- tetragonal (P42/nmc) HfO2 with Y on 12.5% of the cation sites and compensating vacancies on 3.12% of the O sites, clamped to the polar phase's (001) plane at 0% biaxial strain, in its own lowest orientation, one quasi-random Hf28Y4O62 cell: DFT-LDA (remark: not checked against measurements; the tetragonal cell is distorted, and is tetragonal only on average) ε∞ (mean) 5.02
- interstitial O2 in amorphous InGaZnO_x (In:Ga:Zn = 4:1:1), void-adjacent site, q = 0 geometry: triplet O2, d(O–In) = 2.49 Å, no metal bond on the second O: HSE06 hybrid DFT (remark: a learned potential made the glass; not checked against measurements, and a related check on crystals missed; one site in one model; includes a lasting rearrangement of the glass) acceptor level (0/−) below Ec 0.63 eV, double acceptor level (−/2−) below Ec 0.59 eV